Computed values

Compound & System & Theory & Remark & (+3/+2) charge transition level above the VBM of amorphous InGaZnO$_4$ [eV] \\
\hline
C_O+F near the a-SiO$_2$/a-InGaZnO$_4$ interface (model 2) & 1.9 Å into the amorphous InGaZnO4 from interface 1 & HISS & one site in one model; one charge is only metastable; the glass itself may hold the carrier; includes a wider rearrangement of the stack; its depth differs with its charge; the same calculation in HSE06 missed its lab check & 4.04 \\